Computed values

formula  space group  case  functional  remark  result
Cd3Zn3S4Te2  P3m1  Ag substituting for Zn (site 3 of 3), 1 in 12  HSE06  doubtful  theoretical widest band gap in the vicinity of the Fermi level 0.900 eV
Cu6TaVTe8  P-4m2  neutral Te vacancy (next to 3 Cu and 1 V), 32-atom cell  PBEsol  -  average outward movement of the atoms coordinating the defect site -0.442 Å; maximum change in position of a host atom 0.729 Å
CaZnAsCl  R-3m  2D sheet, 2 layers  rVV10  -  energy of cleavage 0.27 J m⁻²
Y4CNSe2  P2/m  S_N defect, 1 in 4  PBEsol  -  ΔE_sub -0.76 eV
KSnH  Ama2  -  TASK  -  hole conductivity effective mass (directional harmonic mean) 0.866 m_e
MgZr4InC2  P-6m2  Si_In defect, 1 in 4  HSE06  -  ΔE_sub 0.25 eV
Nb2Mo3Si10  Fmmm  Si_Mo (q = 0) defect (site 1 of 2), 45-atom cell, from the pure elements  HSE06  doubtful: it includes the strain energy of another functional's geometry  ΔEf 4.25 eV
Pt2NiAl3  P4/mmm  -  r²SCAN  -  density of states within about 0.4 eV of the Fermi energy 0.347 states/eV per atom; Voigt–Reuss–Hill shear modulus 44.23 GPa; Young's modulus (Voigt–Reuss–Hill average) 123.3 GPa; c11 204.8 GPa; c12 181.1 GPa; c13 189.7 GPa
Pt10PbGeP2  I4/mmm  -  LDA  doubtful: it includes the strain energy of another functional's geometry  energy relative to the composition-weighted average of Pt5PbP and Pt5GeP in their P4/mmm forms 11.22 meV/atom
TiNi3  C2/m  Pt substituting for Ni (site 1 of 2), 1 in 27  r²SCAN  doubtful: the average over energy may be far from the value at the Fermi level itself, and can even change the other way  density of states within about 0.4 eV of the Fermi energy 0.342 states/eV per atom
FePdNi6  P-6m2  Mn_Ni defect (site 1 of 2), 1 in 18  PBEsol  -  density of states within about 0.4 eV of the Fermi energy 1.179 states/eV per atom; spin polarization around the Fermi energy -52.66 %; total spin magnetic moment of the cell 23.52 Bohr magnetons; largest atomic spin magnetic moment 3.105 Bohr magnetons
LaOs2B2  Fddd  neutral B vacancy, 30-atom cell, from the pure elements  SG4  doubtful: it includes the strain energy of another functional's geometry  ΔEf 3.31 eV